Calculated properties

FrGaO2 in I-42d, tetragonal | r2SCAN meta-GGA | lowest zone-center optical phonon frequency (negative if imaginary): 54.11 cm⁻¹ | average ε_∞: 3.521 | direction-averaged n(0): 1.877 | birefringence (n_e − n_o): -0.010
SnGe7Si4 in P1, +0.8% biaxial strain in the (001) plane | r2SCAN meta-GGA | lattice parameter a: 6.992 Å | cell length b: 6.992 Å | cell parameter along the c axis: 6.925 Å | theoretical density: 4.448 g cm⁻³ | average nearest-neighbour interatomic distance: 2.424 Å | minimum first-shell coordination distance d_min of Sn: 2.582 Å
Sr2Hf3O8 in C2/m, monoclinic | DFT (PBEsol) | m_e*: 1.22 m_0
Ga3P2As in P3m1, -2.25% biaxial strain in the (0001) plane | GW (G₀W₀@PBE) | theoretical band gap E_g: 1.60 eV